DFT results

formula	space group	case	method	remark	surface energy [J/m2]
Sc5Pd4Pt5ZnSn4	P3m1	(11-21) surface	r²SCAN	-	1.38
Ti$_{16}$NbRu$_{15}$(311)	Fm$\bar{3}$m	-	r²SCAN	-	2.98
CsInB2N2	P63/mmc	(0001) surface	r²SCAN	-	0.03
CuMgZnTe$_{3}$(001)	C2/m	-	r2SCAN+rVV10	-	0.26
Y$_{4}$Cu$_{2}$Te$_{3}$(0001)	P$\bar{3}$m1	-	r²SCAN	-	0.76
ZrNb$_{3}$C$_{4}$(01$\bar{1}$8)	R$\bar{3}$m	-	r²SCAN	-	1.60
AgZn7Ta16O48	Cm	(110) surface	r²SCAN	-	1.03
Pt$_{5}$InSi(112)	P4/mmm	-	r²SCAN	-	1.64
Bi$_{10}$Se$_{3}$(0001)	R$\bar{3}$m	-	r2SCAN+D4	-	0.19
orthorhombic LuFeO$_{3}$(100)	-	-	r2SCAN+U	-	1.44
BeAl$_{2}$GeN$_{4}$(111)	I$\bar{4}$2m	-	r²SCAN	may be polar	2.96
Mg$_{2}$CdF$_{6}$(210)	Pbcn	-	r2SCAN+rVV10	-	0.89